Q: What does HLE17 give for hexagonal C2 Hf4 In1 Sb1 (P-6m2)?
A: The near-Fermi-level density of states (DOS, window half-width ≈ 0.2 eV) is 0.388 states/eV per atom.

Q: What does r2SCAN+rVV10 give for hexagonal C2 In1 Nb4 Ni1(11-20) surface (P-6m2) (4.7 Å thick film) (remark: doubtful)?
A: The near-Fermi-level density of states (DOS, window half-width ≈ 0.2 eV) is 0.512 states/eV per atom.